* Ge, As_Ge-Vac_Ge associate, at the measured lattice, charge -1, atom: Ge with 3 Ge at 2.45 to 2.46 Å and 1 As at 2.48 Å, 2.5 Å from the defect: HSE06 ΔSCF on r²SCAN geometries (remark: such values missed their lab check; the ground state's spin is unsure; one k-point can split like atoms by about 0.3 eV) ΔBE(Ge 2p) vs. defect-free bulk -0.11 eV
* monoclinic ZrO2 (P21/c), Al on Zr's site next to Ge on Zr's site, charge -3, atom: Ge with 3 O at 1.97 to 2.02 Å, part of the defect: PBEsol ΔSCF on r²SCAN geometries (remark: such values missed their lab check) ΔEB(Ge 2p) relative to Ge_Zr (q = 0) -1.96 eV